Task: estimate the transition-state theory on r2SCAN+rVV10 result for the reaction [C4H9S]* + ZrCp(NMe2)3 → NMe2* + [C4H9S]Zr(C5H5)(NMe2)2 (ZrCp(NMe2)3 = (cyclopentadienyl)tris(dimethylamido)zirconium) at a full inhibitor layer of butanethiol (bound by BuSH → C4H9S* + ½ H2; 5.6 per nm²) on pristine TiN(100) (1.78 nm² cell, gas at 10 Pa) (remark: not checked against measurements; a structure isn't fully relaxed; from a constrained structure, not a true saddle; the final products' energy is unknown; the reference layer relaxed to a lower form; with estimated vibrations).
Answer: log10 of the net rate per site in s⁻¹ at 150 °C, ignoring competing reactions -87.6, log10 of the net rate per site in s⁻¹ at 250 °C, ignoring competing reactions -72.2 and log10 of the net rate per site in s⁻¹ at 350 °C, ignoring competing reactions -61.7

Q: What does transition-state theory on rev-vdW-DF2//r2SCAN+rVV10 give for the reaction O-H* + GaMe3 → O-GaMe2* + CH4 (GaMe3 = trimethylgallium) at a full inhibitor layer of (dimethylamino)trimethylsilane (bound by SiMe3(NMe2) + H* → SiC3H9* + C2H7N; 2.8 per nm²), less one molecule per cell, on a-SiO<sub>2</sub> (4.1 OH/nm²) (1.45 nm² cell, gas at 10 Pa) (remark: not checked against measurements; one patch of a glass that a learned potential made; the slab has a lower form; with estimated vibrations)?
A: The log10 of the net rate per site in s⁻¹ at 150 °C, ignoring competing reactions is -6.6, the log10 of the net rate per site in s⁻¹ at 250 °C, ignoring competing reactions is -5.7 and the log10 of the net rate per site in s⁻¹ at 350 °C, ignoring competing reactions is -5.1.

Task: estimate the transition-state theory on ωB97M-V//r2SCAN+rVV10 result for the reaction [C7H5O2]* + HfCl4 → Cl* + [C7H5O2]HfCl3* at a full inhibitor layer of benzoic acid (bound by PhCOOH + OH* → C7H5O2* + H2O; 5.0 per nm²) on a-HfO<sub>2</sub> (6.7 OH/nm²) (1.19 nm² cell, gas at 10 Pa) (remark: not checked against measurements; from a constrained structure, not a true saddle; one patch of a glass that a learned potential made; the final products' energy is unknown; with estimated vibrations).
Answer: log10 of the net rate per site in s⁻¹ at 150 °C, ignoring competing reactions -34.6, log10 of the net rate per site in s⁻¹ at 250 °C, ignoring competing reactions -28.2 and log10 of the net rate per site in s⁻¹ at 350 °C, ignoring competing reactions -23.9

Task: estimate the transition-state theory on optB88-vdW//r2SCAN+rVV10 result for the reaction Ru(EtCp)2 → C14H17Ru* + H* (by C-H scission; Ru(EtCp)2 = bis(ethylcyclopentadienyl)ruthenium) at a full inhibitor layer of butylsilane (bound by SiH3(nBu) → SiC4H11* + ½ H2; 6.1 per nm²) on bare Cu(111) (1.48 nm² cell, gas at 10 Pa) (remark: not checked against measurements; a surface atom is drawn up, over an unknown barrier; from a constrained structure, not a true saddle; the final products' energy is unknown; with estimated vibrations).
Answer: log10 of the net rate per site in s⁻¹ at 150 °C, ignoring competing reactions -48.0, log10 of the net rate per site in s⁻¹ at 250 °C, ignoring competing reactions -39.0 and log10 of the net rate per site in s⁻¹ at 350 °C, ignoring competing reactions -32.8

Q: What does transition-state theory on r2SCAN+rVV10 give for the reaction HfCl4 → HfCl3* + Cl* at a full inhibitor layer of aniline (bound by aniline → C6H6N* + ½ H2; 3.5 per nm²) on tungsten (110) surface with an ordered (2×1) oxygen adlayer in three-fold hollows at half-monolayer coverage (1.70 nm² cell, gas at 10 Pa) (remark: not checked against measurements; the product can fall back, so it assumes a further step that takes 1 s; the top may be a constrained point on the way into the layer; with estimated vibrations)?
A: The log10 of the net rate per site in s⁻¹ at 150 °C, ignoring competing reactions is -19.7, the log10 of the net rate per site in s⁻¹ at 250 °C, ignoring competing reactions is -18.5 and the log10 of the net rate per site in s⁻¹ at 350 °C, ignoring competing reactions is -17.7.

Task: estimate the transition-state theory on optB88-vdW//r2SCAN+rVV10 result for the reaction MoO2Cl2 → MoO2Cl* + Cl* at a full inhibitor layer of benzoic acid (bound by PhCOOH → C7H5O2* + ½ H2; 2.0 per nm²), less one molecule per cell, on bare Mo(110) (1.54 nm² cell, gas at 10 Pa) (remark: not checked against measurements; the product can fall back, so it assumes a further step that takes 1 s; with estimated vibrations).
Answer: log10 of the net rate per site in s⁻¹ at 250 °C, ignoring competing reactions 0.0, log10 of the net rate per site in s⁻¹ at 400 °C, ignoring competing reactions 0.0 and log10 of the net rate per site in s⁻¹ at 550 °C, ignoring competing reactions 0.0

Task: estimate the transition-state theory on r2SCAN+rVV10 result for the reaction [C6H6N]* + MoO2Cl2 → Cl* + [C6H6N]MoO2Cl* at a full inhibitor layer of aniline (bound by aniline → C6H6N* + ½ H2; 4.0 per nm²) on Ru(0001), with a quarter layer of O in hcp hollows (2×2) (1.76 nm² cell, gas at 10 Pa) (remark: not checked against measurements; from a constrained structure, not a true saddle; the product can fall back, so it assumes a further step that takes 1 s; with estimated vibrations).
Answer: log10 of the net rate per site in s⁻¹ at 250 °C, ignoring competing reactions -19.4, log10 of the net rate per site in s⁻¹ at 400 °C, ignoring competing reactions -18.1 and log10 of the net rate per site in s⁻¹ at 550 °C, ignoring competing reactions -17.2

Q: What does transition-state theory on rev-vdW-DF2//r2SCAN+rVV10 give for the reaction Ru(cymene)(chd·H)* + H2 → RuH(cymene)* + chd·H2 on amorphous Ta2O5 with 4.7 OH per nm², carrying the product of O-H* + Ru(cymene)(chd) → O-Ru(cymene)(chd·H)* (1.27 nm² cell, gas at 10 Pa) (remark: not checked against measurements; a higher saddle may lie on the way; a lower path may exist; one patch of a glass that a learned potential made; other bonds change too; the saddle may be that of another motion; the slab has a lower form)?
A: The log10 of the net rate per site in s⁻¹ at 150 °C, ignoring competing reactions is -8.8, the log10 of the net rate per site in s⁻¹ at 250 °C, ignoring competing reactions is -6.5, the log10 of the net rate per site in s⁻¹ at 350 °C, ignoring competing reactions is -4.9 and the log10 of the net rate per site in s⁻¹ at 450 °C, ignoring competing reactions is -3.7.

Task: estimate the transition-state theory on ωB97M-V//r2SCAN+rVV10 result for the reaction Co(CO)2* + H2 → CoH(CO)2* + H* (with that H on an atom that held the fragment) on a-Al<sub>2</sub>O<sub>3</sub> (7.2 OH/nm²) bearing O-Co(CO)<sub>2</sub>* formed by O-H* + CpCo(CO)2 → O-Co(CO)<sub>2</sub>* + CpH (1.11 nm² cell, gas at 10 Pa) (remark: not checked against measurements; one patch of a glass that a learned potential made; the product can fall back, so it assumes a further step that takes 1 s; the slab has a lower form; with estimated vibrations).
Answer: log10 of the net rate per site in s⁻¹ at 150 °C, ignoring competing reactions -17.4, log10 of the net rate per site in s⁻¹ at 250 °C, ignoring competing reactions -16.3, log10 of the net rate per site in s⁻¹ at 350 °C, ignoring competing reactions -15.6 and log10 of the net rate per site in s⁻¹ at 450 °C, ignoring competing reactions -15.1

Task: estimate the transition-state theory on r2SCAN+rVV10 result for the reaction Hf(NMe2)4 → C8H23HfN4* + H* (by C-H scission; Hf(NMe2)4 = tetrakis(dimethylamido)hafnium) at a full inhibitor layer of bis(dimethylamino)dimethylsilane (bound by SiMe2(NMe2)2 + H* → SiC4H12N* + C2H7N; 1.9 per nm²) on amorphous-like RuO<sub>2</sub> layer on Ru(0001) with 3.8 surface OH per nm² (modelling Ru's native oxide) (1.57 nm² cell, gas at 10 Pa) (remark: not checked against measurements; one patch of a glass that a learned potential made; with estimated vibrations).
Answer: log10 of the net rate per site in s⁻¹ at 150 °C, ignoring competing reactions -3.9, log10 of the net rate per site in s⁻¹ at 250 °C, ignoring competing reactions -4.2 and log10 of the net rate per site in s⁻¹ at 350 °C, ignoring competing reactions -4.4

Q: What does transition-state theory on r2SCAN+rVV10 give for the reaction MoCl5 → MoCl4* + Cl* at a full inhibitor layer of bis(dimethylamino)dimethylsilane (bound by SiMe2(NMe2)2 + H* → SiC4H12N* + C2H7N; 2.0 per nm²), less one molecule per cell, on a-MoO<sub>3</sub> surface (4.1 OH nm⁻²) representing the native oxide of molybdenum (1.46 nm² cell, gas at 10 Pa) (remark: not checked against measurements; a surface atom is drawn up, over an unknown barrier; one patch of a glass that a learned potential made; the product can fall back, so it assumes a further step that takes 1 s; the reference layer relaxed to a lower form; the top may be a constrained point on the way into the layer; with estimated vibrations)?
A: The log10 of the net rate per site in s⁻¹ at 250 °C, ignoring competing reactions is -2.7, the log10 of the net rate per site in s⁻¹ at 400 °C, ignoring competing reactions is -4.8 and the log10 of the net rate per site in s⁻¹ at 550 °C, ignoring competing reactions is -6.4.

Task: estimate the transition-state theory on rev-vdW-DF2//r2SCAN+rVV10 result for the reaction MoO2Cl2 → MoO2Cl* + Cl* at a full inhibitor layer of butylphosphonic acid (bound by BuPO3H2 → PC4H10O3* + ½ H2; 5.4 per nm²) on bare Co(0001) slab (1.47 nm² cell, gas at 10 Pa) (remark: not checked against measurements; from a constrained structure, not a true saddle; the inhibitors move aside, over an unknown barrier; the product can fall back, so it assumes a further step that takes 1 s; the top may be a constrained point on the way into the layer; with estimated vibrations).
Answer: log10 of the net rate per site in s⁻¹ at 250 °C, ignoring competing reactions -33.8, log10 of the net rate per site in s⁻¹ at 400 °C, ignoring competing reactions -27.6 and log10 of the net rate per site in s⁻¹ at 550 °C, ignoring competing reactions -25.0